[DFT (PBEsol)] 5-atom iron cluster supported on monolayer HfS2 in the 1T phase, most stable structure located, not reacted with the substrate (remark: the same calculation in r2SCAN+rVV10 missed its lab check; a cluster reacted with the surface in this method; the flat form isn't level): binding energy per atom against isolated adatoms (positive if bound) = -0.39 eV, energy to detach one atom as an isolated adatom = -0.92 eV, energy per atom relative to the bulk metal = 1.37 eV, binding energy per atom against free atoms (positive if bound) = 4.28 eV
[RPBE] supported Rh_2 cluster on Mo(110) with a half-monolayer (2×1) adlayer of O in 3-fold hollows, most stable structure found, including reactions with the surface (remark: the same calculation in r2SCAN+rVV10 missed its lab check; may include a change of the surface itself; it reacts with the surface, and a lower structure may well be missing): binding energy per atom against isolated adatoms (positive if bound) = 0.12 eV
[r2SCAN+rVV10] 5-atom indium cluster supported on monolayer SnS2 in the 1T phase, most stable structure located, not reacted with the substrate (remark: this method missed its lab check): binding energy per atom against isolated adatoms (positive if bound) = -0.17 eV, energy to detach one atom as an isolated adatom = -0.32 eV, binding energy per atom against free atoms (positive if bound) = 2.19 eV, energy to split into adsorbed clusters of 3 and 2 atoms = -0.32 eV
[r2SCAN+rVV10] Nb_2 on graphene, most stable structure located, not reacted with the substrate (remark: this method missed its lab check): binding energy per atom against isolated adatoms (positive if bound) = 1.23 eV, energy to detach one atom as an isolated adatom = 2.47 eV, energy per atom relative to the bulk metal = 4.22 eV, binding energy per atom against free atoms (positive if bound) = 2.54 eV
[r2SCAN+rVV10] Ti_3 cluster on the clean GaN(10-10) surface, most stable structure located, not reacted with the substrate (remark: this method missed its lab check; the intact adatom is only metastable; rests on an intact structure that is metastable against reacting with the surface): binding energy per atom against isolated adatoms (positive if bound) = 0.10 eV, energy to detach one atom as an isolated adatom = -0.03 eV
[r2SCAN+rVV10] a 5-atom Pt cluster on bare TiC(100), lowest form found, unreacted with the surface (remark: this method missed its lab check; a larger cell may hold a lower, longer shape): binding energy per atom against isolated adatoms (positive if bound) = 0.65 eV, energy to detach one atom as an isolated adatom = 1.18 eV, energy per atom relative to the bulk metal = 0.61 eV, binding energy per atom against free atoms (positive if bound) = 5.50 eV, energy to split into adsorbed clusters of 3 and 2 atoms = 1.31 eV
[HSE06+D3(BJ)//r2SCAN+rVV10] Ir_4 adsorbed on Cl-covered α-cristobalite SiO2(101) (4.9 Cl/nm²), most stable structure located, not reacted with the substrate (remark: the same calculation in r2SCAN+rVV10 missed its lab check; a much lower form may have been missed; rests on an intact structure that is metastable against reacting with the surface; the flat form may be barely stable, or a saddle; the heaped form may be barely stable, or a saddle): binding energy per atom against isolated adatoms (positive if bound) = 1.70 eV, binding energy per atom against free atoms (positive if bound) = 3.25 eV
[r2SCAN+rVV10] a 6-atom Re cluster on bare NiAl(110), lowest form found, unreacted with the surface (remark: this method missed its lab check): binding energy per atom against isolated adatoms (positive if bound) = 1.81 eV, energy per atom relative to the bulk metal = 2.04 eV, binding energy per atom against free atoms (positive if bound) = 5.92 eV, energy to split into adsorbed clusters of 4 and 2 atoms = 2.74 eV, energy to split into adsorbed clusters of 3 and 3 atoms = 3.75 eV
[RPBE] a 4-atom Au cluster on bare RuAl(110), lowest form found, unreacted with the surface (remark: the same calculation in r2SCAN+rVV10 missed its lab check; a larger cell may hold a lower, longer shape): binding energy per atom against isolated adatoms (positive if bound) = 0.07 eV, energy to detach one atom as an isolated adatom = 0.09 eV, energy per atom relative to the bulk metal = -0.30 eV, binding energy per atom against free atoms (positive if bound) = 2.75 eV, energy to split into adsorbed clusters of 2 and 2 atoms = 0.17 eV
[DFT (PBEsol)] 3-atom Pd cluster on the clean TiSi2 (C54) (001) surface, most stable structure found, including reactions with the surface (remark: the same calculation in r2SCAN+rVV10 missed its lab check; may include a change of the surface itself; it reacts with the surface, and a lower structure may well be missing; the thin slab distorts; the surface is metastable, as it has a lower form): binding energy per atom against isolated adatoms (positive if bound) = -0.21 eV, energy per atom relative to the bulk metal = -0.79 eV, binding energy per atom against free atoms (positive if bound) = 5.23 eV
[DFT (PBEsol)] a 3-atom Ti cluster on bare Ge(100), with buckled dimers (p(2×2)), lowest form found, including any reaction with the surface (remark: the same calculation in r2SCAN+rVV10 missed its lab check; an atom lies within the surface; includes the cost of raising sunken adatoms to the surface; it reacts with the surface, and a lower structure may well be missing): binding energy per atom against isolated adatoms (positive if bound) = -0.31 eV
[DFT (PBEsol)] 3-atom Mg cluster on the β-Si3N4(10-10) surface with NH2 and NH groups at 4.5 and 4.5 per nm², respectively, most stable structure located, not reacted with the substrate (remark: the same calculation in r2SCAN+rVV10 missed its lab check; the flat form isn't level): binding energy per atom against isolated adatoms (positive if bound) = 0.38 eV, energy to detach one atom as an isolated adatom = 0.83 eV, energy per atom relative to the bulk metal = 1.08 eV, binding energy per atom against free atoms (positive if bound) = 0.63 eV
[DFT (PBEsol)] Ni_4 cluster on the clean wurtzite ZnO(10-10) surface, most stable structure located, not reacted with the substrate (remark: the same calculation in r2SCAN+rVV10 missed its lab check; the intact adatom is only metastable; the flat form isn't level): binding energy per atom against isolated adatoms (positive if bound) = 0.87 eV
[rev-vdW-DF2] Mn_3 cluster on the clean GaAs(110) surface, most stable structure located, not reacted with the substrate (remark: the same calculation in r2SCAN+rVV10 missed its lab check; an atom lies within the surface; rests on an intact structure that is metastable against reacting with the surface): binding energy per atom against isolated adatoms (positive if bound) = 0.33 eV, binding energy per atom against free atoms (positive if bound) = 2.47 eV
[r2SCAN+rVV10] Pd_3/c-TaN(100) (clean surface, distorted cubic substrate), most stable structure located, not reacted with the substrate (remark: this method missed its lab check; the slab's magnetism may be an artefact; a soft, vacancy-free slab, unlike the real crystal): binding energy per atom against isolated adatoms (positive if bound) = 0.40 eV, energy to detach one atom as an isolated adatom = 0.84 eV, binding energy per atom against free atoms (positive if bound) = 3.74 eV
[HSE06+D3(BJ)//r2SCAN+rVV10] a 2-atom Co cluster on hydroxylated monoclinic HfO2(-111), with 2.3 terminal OH and 2.3 bridging OH per nm², lowest form found, unreacted with the surface (remark: the same calculation in r2SCAN+rVV10 missed its lab check): binding energy per atom against isolated adatoms (positive if bound) = 0.72 eV, energy to detach one atom as an isolated adatom = 1.44 eV, binding energy per atom against free atoms (positive if bound) = 2.04 eV
[r2SCAN+rVV10] Zn_5 on F-terminated TiN(111), F filling every site of the next N layer, most stable structure located, not reacted with the substrate (remark: this method missed its lab check; a larger cell may hold a lower, longer shape; an idealized termination): binding energy per atom against isolated adatoms (positive if bound) = 0.34 eV, energy to detach one atom as an isolated adatom = 0.34 eV, energy per atom relative to the bulk metal = 1.23 eV, binding energy per atom against free atoms (positive if bound) = 0.45 eV, energy to split into adsorbed clusters of 3 and 2 atoms = 1.06 eV
[r2SCAN+rVV10] a 6-atom Bi cluster on Ir(111), lowest form found, unreacted with the surface (remark: this method missed its lab check; a much lower form may have been missed; a larger cell may hold a lower, longer shape): binding energy per atom against isolated adatoms (positive if bound) = -0.24 eV, energy to detach one atom as an isolated adatom = -0.57 eV, binding energy per atom against free atoms (positive if bound) = 4.15 eV, energy to split into adsorbed clusters of 4 and 2 atoms = -0.76 eV, energy to split into adsorbed clusters of 3 and 3 atoms = -0.84 eV
[DFT (PBEsol)] a 4-atom Zn cluster on Ru(0001), with a full layer of H in fcc hollows, lowest form found, unreacted with the surface (remark: the same calculation in r2SCAN+rVV10 missed its lab check; a larger cell may hold a lower, longer shape): binding energy per atom against isolated adatoms (positive if bound) = 0.47 eV, energy to detach one atom as an isolated adatom = 0.53 eV, energy per atom relative to the bulk metal = 0.42 eV, binding energy per atom against free atoms (positive if bound) = 1.16 eV
[HSE06+D3(BJ)//r2SCAN+rVV10] Ta_4 cluster supported on a MoTe2 monolayer, most stable structure located, not reacted with the substrate (remark: the same calculation in r2SCAN+rVV10 missed its lab check; rests on an intact structure that is metastable against reacting with the surface): binding energy per atom against isolated adatoms (positive if bound) = 2.51 eV
[r2SCAN+rVV10] Ti6 cluster on Pt(111), most stable structure located, not reacted with the substrate (remark: this method missed its lab check; a larger cell may hold a lower, longer shape; rests on an intact structure that is metastable against reacting with the surface; the program warned about an electronic state): binding energy per atom against isolated adatoms (positive if bound) = -0.81 eV, energy to detach one atom as an isolated adatom = -0.53 eV, energy per atom relative to the bulk metal = -0.97 eV, binding energy per atom against free atoms (positive if bound) = 5.84 eV, energy to split into adsorbed clusters of 3 and 3 atoms = -1.01 eV
[rev-vdW-DF2] a 4-atom Cu cluster on Si(100)-(2×1), with one Cl on each dimer atom, lowest form found, unreacted with the surface (remark: the same calculation in r2SCAN+rVV10 missed its lab check; an atom lies within the surface; includes the cost of raising sunken adatoms to the surface; rests on an intact structure that is metastable against reacting with the surface): binding energy per atom against isolated adatoms (positive if bound) = 0.54 eV, energy to detach one atom as an isolated adatom = 0.79 eV
[DFT (PBEsol)] Mn2 supported on 4H-SiC(0001) with one H bonded to every surface Si atom, most stable structure found, including reactions with the surface (remark: the same calculation in r2SCAN+rVV10 missed its lab check; it reacts with the surface, and a lower structure may well be missing): binding energy per atom against isolated adatoms (positive if bound) = 0.68 eV, binding energy per atom against free atoms (positive if bound) = 2.24 eV
[DFT (PBEsol)] Zn3 cluster on Ta(110), most stable structure located, not reacted with the substrate (remark: the same calculation in r2SCAN+rVV10 missed its lab check): binding energy per atom against isolated adatoms (positive if bound) = 0.09 eV, energy to detach one atom as an isolated adatom = 0.16 eV, energy per atom relative to the bulk metal = -0.30 eV, binding energy per atom against free atoms (positive if bound) = 1.88 eV
[DFT (PBEsol)] supported Mo_2 cluster on bare hex-La2O3(0001), most stable structure located, not reacted with the substrate (remark: the same calculation in r2SCAN+rVV10 missed its lab check): binding energy per atom against isolated adatoms (positive if bound) = 2.47 eV, energy to detach one atom as an isolated adatom = 4.94 eV, energy per atom relative to the bulk metal = 3.50 eV, binding energy per atom against free atoms (positive if bound) = 3.62 eV
[RPBE] a 5-atom Zn cluster on bare TaC(100), lowest form found, unreacted with the surface (remark: the same calculation in r2SCAN+rVV10 missed its lab check; a larger cell may hold a lower, longer shape): binding energy per atom against isolated adatoms (positive if bound) = 0.34 eV, energy to detach one atom as an isolated adatom = 0.45 eV, energy per atom relative to the bulk metal = 0.31 eV, binding energy per atom against free atoms (positive if bound) = 0.43 eV, energy to split into adsorbed clusters of 3 and 2 atoms = 0.68 eV
[rev-vdW-DF2] supported Co_5 cluster on bare m-ZrO2(-111), most stable structure located, not reacted with the substrate (remark: the same calculation in r2SCAN+rVV10 missed its lab check; rests on an intact structure that is metastable against reacting with the surface): binding energy per atom against isolated adatoms (positive if bound) = 1.62 eV, energy to detach one atom as an isolated adatom = 2.17 eV
[RPBE] 4-atom Mn cluster on clean beta-phase Mo2N(001), most stable structure located, not reacted with the substrate (remark: the same calculation in r2SCAN+rVV10 missed its lab check): binding energy per atom against isolated adatoms (positive if bound) = 0.32 eV, binding energy per atom against free atoms (positive if bound) = 2.59 eV, energy to split into adsorbed clusters of 2 and 2 atoms = 0.92 eV
[r2SCAN+rVV10] a 2-atom Co cluster on bare RuO2(110), lowest form found, unreacted with the surface (remark: this method missed its lab check; rests on an intact structure that is metastable against reacting with the surface; the slab's magnetism may be an artefact): binding energy per atom against isolated adatoms (positive if bound) = 0.06 eV, energy to detach one atom as an isolated adatom = 0.12 eV